compound  symmetry  case  theory  remark  specific surface energy [J m⁻²]
Ca3NiIn3Ge2(10-10) surface  P-62m, no. 189  6.3 Å film  r2SCAN+rVV10  -  1.18
YTaN2(11-20) surface  P63/mmc, no. 194  7.9 Å film  vdW-DF3-opt1  doubtful: it includes the strain energy of another functional's geometry  2.65